ordered Si₁.₅Ge₀.₅C (#6) was studied in r2SCAN (remark: doubtful: it includes the strain energy of another functional's geometry), where its alloy formation enthalpy from the Pm parent compounds SiGe and SiC equals 3.017 meV atom⁻¹.